First-principles data

We ran one-shot HSE06 on r2SCAN+rVV10 orbitals and geometries on a free-standing HfO2 slab (parent phase: polar orthorhombic Pca21, orientation: (110), cation layers: 8) (polar axis [001], H2O-covered surfaces (3 H2O/36 Å² each)) (remark: this method missed its lab check; sensitive to the arrangement of H; the k-mesh can miss a band edge) and found that its ionisation energy (from the bulk band edge, mean of both faces) is 6.56 eV.
We ran transition-state theory on r2SCAN+rVV10 on the reaction Ru(tmm)(CO)3 → Ru(tmm)(CO)2* + CO* (Ru(tmm)(CO)3 = tricarbonyl(trimethylenemethane)ruthenium) at a full inhibitor layer of trimethoxy(propyl)silane (bound by Si(nPr)(OMe)3 → SiC6H15O3* + ½ H2; 1.9 per nm²), less one molecule per cell, on clean Ru(0001) (supercell area 1.57 nm², p_gas = 10 Pa) (remark: not checked against measurements; other bonds change too; with estimated vibrations) and found that its log10 of the net rate per site in s⁻¹, ignoring competing reactions (150 °C) is 4.2, its log10 of the net rate per site in s⁻¹, ignoring competing reactions (250 °C) is 4.2 and its log10 of the net rate per site in s⁻¹, ignoring competing reactions (350 °C) is 4.1.
When Al(N(CH3)2)(EtCp) adsorbed on Al-terminated RuAl(100) is calculated with rev-vdW-DF2, the shortest bond from adsorbate Al to surface Ru is 2.43 Å, the shortest bond from adsorbate Al to surface Al is 2.67 Å, the shortest bond from adsorbate N to surface Al is 2.04 Å, the longest C-C bond length within the adsorbate is 1.53 Å, the longest Al-C bond length within the adsorbate is 2.21 Å and the Al-N bond length within the adsorbate is 1.97 Å.
When the reaction H(g) + Cl* → HCl(g) (abstraction by a radical) at a surface Si atom on 4H-SiC(11-20), otherwise H-terminated (neighbouring C atom carrying H, lateral cell area 1.07 nm²) is calculated with transition-state theory on ωB97M-V//r2SCAN+rVV10 with a CCSD(T) cluster correction (remark: r2SCAN+rVV10 missed its lab check on barriers), the log10 of the rate of crossing the barrier in s⁻¹ (from the gas at 1 Torr, per free site, 1100 °C) is 2.5, the log10 of the rate of crossing the barrier in s⁻¹ (from the gas at 1 Torr, per free site, 1350 °C) is 3.0 and the log10 of the rate of crossing the barrier in s⁻¹ (from the gas at 1 Torr, per free site, 1600 °C) is 3.4.